First-principles data

Within HSE06-D3(BJ)//r2SCAN+rVV10, the reaction Al* + 3 F* + 2 Al(CH3)3(g) → Al vacancy + 3 AlF(CH3)2(g) at a top Al atom (originally bonded to 2 O and 2 F) on a-Al<sub>2</sub>O<sub>3</sub> surface, F surface density 7.2 nm⁻² (1.11 nm² cell) (remark: r2SCAN+rVV10 missed its lab check on which materials etch; one patch of a glass that a learned potential made; the surface is metastable, as it has a lower form) is found to have a total reaction energy per atom removed of 2.67 eV.
Within HSE06-D3(BJ)//r2SCAN+rVV10, the reaction Al* + 3 F* + 2 Ga(NMe2)3(g) → AlF(NMe2)2(g) + 2 GaF(NMe2)2(g) at the added Al atom (originally bonded to 5 F) on α-AlF3(01-12) with one added AlF3 unit (1.92 nm² cell) (remark: r2SCAN+rVV10 missed its lab check on which materials etch) is found to have a total reaction energy per atom removed of 3.71 eV.
The reaction Hf* + 4 F* + SiBr4(g) → HfF3Br(g) + SiFBr3(g) at the added Hf atom (originally bonded to 6 F) on HfF<sub>4</sub>(100) with one added HfF<sub>4</sub> unit (1.52 nm² cell) was studied in RPBE//r2SCAN+rVV10 (remark: r2SCAN+rVV10 missed its lab check on which materials etch), where its total reaction energy per atom removed equals -0.37 eV.
Within ωB97M-V//r2SCAN+rVV10, the reaction Hf* + 4 F* + Si(CH3)3(OCH3)(g) → Hf vacancy + HfF3(OCH3)(g) + SiF(CH3)3(g) at a top Hf atom (originally bonded to already come out onto the surface, 6.3 Å from its site, and has 6 F) on fluorinated m-HfO<sub>2</sub>(-111), F areal density 18.3 × 10¹⁴ cm⁻² (in a rebuilt form of the surface, 1.31 nm² cell) (remark: r2SCAN+rVV10 missed its lab check on which materials etch; the surface has many rebuilt forms, and lower ones may exist; the surface is metastable, as it has a lower form) is found to have a total reaction energy per atom removed of 2.76 eV.
Within r2SCAN+rVV10, the reaction Hf* + 4 F* + 4 Hhfac(g) → Hf vacancy + Hf(hfac)4(g) + 4 HF(g) at a top Hf atom (originally bonded to 6 F) on HfF<sub>4</sub>(100) surface (1.52 nm² cell) (remark: this method missed its lab check on which materials etch) is found to have a total reaction energy per atom removed of 2.92 eV.
Within r2SCAN+rVV10, the reaction Zn* + 2 HCl(g) + THF(g) → Zn vacancy holding 2 H + ZnCl2(THF)(g) at a top Zn atom (originally bonded to 3 O) on unmodified (10-10) surface of B4-type (wurtzite) ZnO (1.34 nm² cell) (remark: not checked against measurements) is found to have a total reaction energy per atom removed of -1.97 eV.